Simulation summary

compound & space group & functional & result \\
\hline
MoWPt3Au3 & I4mm & MACE-MPA-0 (machine-learned potential) & VRH shear modulus G 45.43 GPa; VRH Young's modulus 126.5 GPa; highest zone-center phonon frequency of the computed cell 161.1 cm^-1; enthalpy of mixing ΔH_mix from the P4mm end members Mo2Pt3Au3 and W2Pt3Au3 -3.468 meV per atom \\
spinel Y2MgS4 & Fd-3m & DFT (PBEsol) & VRH shear modulus G 23.33 GPa; VRH Young's modulus 62.66 GPa; C11 88.02 GPa; C12 55.61 GPa; C44 29.79 GPa; Poisson's ratio νH in the Hill approximation 0.343 \\
Ti3NbN4 & Cmmm & PET-OMAD-S (machine-learned potential) & VRH shear modulus G 148.2 GPa; VRH Young's modulus 375.0 GPa; Poisson's ratio νH in the Hill approximation 0.266 \\
TaVN2 & P31m & PET-OMAD-S (machine-learned potential) & VRH shear modulus G 167.4 GPa; VRH Young's modulus 421.1 GPa; C11 484.9 GPa; C12 218.5 GPa; C13 139.6 GPa; C33 642.8 GPa \\
BiNbTe4 & Pmn21 & PET-OMAD-S (machine-learned potential) & VRH shear modulus G 15.90 GPa; VRH Young's modulus 40.50 GPa \\
LaSiGeTaO8 & I-4m2 & SevenNet-l3i5 (machine-learned potential) & VRH shear modulus G 30.91 GPa; VRH Young's modulus 86.83 GPa; C11 241.5 GPa; C12 55.74 GPa; C13 106.0 GPa; C33 417.0 GPa \\
Sc2InN3 & I4/mmm & MACE-MPA-0 (machine-learned potential) & VRH shear modulus G 120.9 GPa; VRH Young's modulus 295.1 GPa; C11 358.1 GPa; C12 62.33 GPa; C13 108.4 GPa; C33 309.2 GPa \\
ordered Sn0.5Ge0.5S1.5Se0.5 & C2/m & DFT (r2SCAN) & VRH shear modulus G 31.13 GPa; VRH Young's modulus 77.12 GPa; enthalpy of mixing ΔH_mix from the R-3m end members Sn2S3Se and Ge2S3Se 11.77 meV per atom; Poisson's ratio νH in the Hill approximation 0.239; longitudinal wave velocity of the polycrystalline aggregate 4.491 km s⁻¹; transverse sound velocity vt of the polycrystalline aggregate 2.631 km s⁻¹ \\
Zn2SeTe & Pmn21 & MACE-MPA-0 (machine-learned potential) & VRH shear modulus G 21.73 GPa; VRH Young's modulus 56.78 GPa \\
Cu2ZnSnSe2S2 & P1 & PET-OMAD-S+D3(BJ) (machine-learned potential) & VRH shear modulus G 25.07 GPa; VRH Young's modulus 67.81 GPa; highest zone-center phonon frequency of the computed cell 333.7 cm^-1; enthalpy of mixing ΔH_mix from the I-4 end members Cu2ZnSnS4 and Cu2ZnSnSe4 1.050 meV per atom; Poisson's ratio νH in the Hill approximation 0.352; longitudinal wave velocity of the polycrystalline aggregate 4.487 km s⁻¹ \\
ordered Cd0.25Zn0.75O & R3m & MACE-MPA-0 (machine-learned potential) & VRH shear modulus G 32.21 GPa; VRH Young's modulus 88.24 GPa; C11 165.9 GPa; C12 83.52 GPa; C13 79.63 GPa; C33 200.9 GPa \\
Mg3In2SiO8 & Cm & SevenNet-0 (machine-learned potential) & VRH shear modulus G 54.42 GPa; VRH Young's modulus 144.0 GPa; highest zone-center phonon frequency of the computed cell 854.8 cm^-1; Poisson's ratio νH in the Hill approximation 0.323; longitudinal wave velocity of the polycrystalline aggregate 6.711 km s⁻¹; transverse sound velocity vt of the polycrystalline aggregate 3.432 km s⁻¹ \\